Task: estimate the SCAN result for ScAlN2 (R-3m).
Answer: m$_e$* 0.38 mₑ

Task: estimate the r2SCAN+rVV10 result for Mg5Se4Te (R3m).
Answer: m$_e$* 0.21 mₑ

Q: What does r2SCAN+D3(BJ) give for SrTa2S4O2 (C2) (remark: doubtful)?
A: The m$_e$* is 1.40 mₑ.

Q: What does HSE06 give for LiRuCl$_6$ (R-3, no. 148) (remark: not the ground state; doubtful)?
A: The m$_e$* is 1.18 mₑ.

Task: estimate the PBEsol result for Pb$_5$SSe$_2$Te$_2$ (R3m, no. 160) (remark: doubtful).
Answer: m$_e$* 0.12 mₑ

Q: What does TASK give for CsRb$_2$InBr$_4$ (P2/m, no. 10)?
A: The m$_e$* is 0.91 mₑ.

Q: What does HSE06+D3(BJ) give for BTeF (P3m1) (remark: doubtful)?
A: The m$_e$* is 0.35 mₑ.

Task: estimate the r2SCAN result for Cd$_3$Al$_2$GaSb$_3$Te$_3$ (Cm, no. 8).
Answer: m$_e$* 0.08 mₑ